polar orthorhombic HfO<sub>2</sub> (space group 29) with cation-site Ba at 6.25% and compensating O vacancies on 3.12% of the O sublattice, (111) film at 0% biaxial strain, one quasi-random Hf30Ba2O62 cell | r2SCAN+rVV10 (remark: not checked against measurements) | lattice parameter a 5.280 Å | lattice constant b 5.011 Å | c-axis length 5.101 Å
m-hafnia, complex formed by carbon incorporated on the oxygen sublattice and lanthanum incorporated on the hafnium sublattice, on the O site with 3 Hf neighbours at a mean 2.08 Å, net spin 1 μB at charge +2 and 2 μB at charge +1, in a metastable form at charge +1 | r2SCAN (remark: it has rearranged away from the named sites; one charge is never the lowest (negative U); a lower electronic state was found; such barriers missed their lab check, and real ones can be far lower) | non-radiative electron-capture barrier by Marcus theory, starting from charge state +2 0.04 eV